DFT results

orthorhombic (Pca2_1) Hf0.5Zr0.5O2(111) ferroelectric capacitor with Ru(0001) electrodes at zero bias, 6 cation planes thick, ordered alloy, hcp Ru strained to fit the film, abrupt single-domain model, polarization counted from cubic fluorite, with Nb in place of all the outermost cations and 1/2 O added for each outermost cation at its top interface, polarized away from the top interface, at the interface that the polarization points away from; r2SCAN+rVV10 (remark: not checked against measurements; the film reconstructed here); interfacial O–Ru contact density (O in the film, Ru in the electrode) 11.0 per nm²; minimum O(film)–Ru(electrode) interatomic distance d_min 1.94 Å; average O(film)–Ru(electrode) bond length 2.18 Å; interfacial Nb–Ru contact density (Nb in the film, Ru in the electrode) 6.6 per nm²; minimum Nb(film)–Ru(electrode) interatomic distance d_min 3.54 Å; average Nb(film)–Ru(electrode) bond length 3.65 Å